Calculated properties

Within DFT (PBE), Ge1 Pd6 Si2 (space group P-62m) is found to have a calculated E$_{gap}$ of 0.00 eV.